Computed values

Al2O3, recoiling O atom, corundum structure, bonded to 4 Al, 190-atom cell at 0 K, kicked about 3° off the line of one of its bonds, away from that neighbour, 45° from pointing at a bonded neighbour, 60° from the c axis, on a line that passes 1.0 Å from the O atom 4.5 Å ahead, one trajectory after a recoil of 35.7 eV / r2SCAN molecular dynamics / potential energy over the perfect crystal's (at 28.14 fs) 23.48 eV / potential energy over the perfect crystal's (at 41.01 fs) 25.29 eV / potential energy over the perfect crystal's (at 62.95 fs) 24.39 eV / potential energy over the perfect crystal's (at 92.64 fs) 22.36 eV / potential energy over the perfect crystal's (at 140.79 fs) 22.31 eV / potential energy over the perfect crystal's (at 208.53 fs) 20.11 eV
perovskite phase of SrSnO3, (001)-oriented film under -2% biaxial strain, space group P21/m, pseudocubic axes with a ≤ b, single domain, 0 K, constant strain / DFT (LDA) (remark: not checked against measurements) / lowest principal static permittivity 13.4 / middle principal static permittivity 14.9 / highest principal static permittivity 17.5